| Compound | System | Theory | Largest displacement of a host atom [Å] | Strain energy of the host lattice [eV] |
|---|---|---|---|---|
| adatom of chlorine on the (111)-oriented rhodium surface | 1.8 chlorine atoms per square nanometre, energetically most favourable site | rev-vdW-DF2 | 0.06 | 0.09 |